Task: estimate the DFT (r2SCAN) result for ZrO2 (C2/m).
Answer: average first-shell bond length around the Zr site 2.095 Å